Simulation summary

HF/fluorinated β-Ga<sub>2</sub>O<sub>3</sub>(010) (F_t 2.9 nm⁻², F_br 8.7 nm⁻²), molecular adsorption, coverage 0.73 nm⁻² by r2SCAN+rVV10 (remark: the surface is metastable, as it has a lower form) => length of the shortest adsorbate-to-surface F-Ga bond 1.95 Å, shortest F-H···F hydrogen bond length, from the adsorbate's H to the acceptor 1.29 Å, largest Δd(F-H) on adsorption 0.119 Å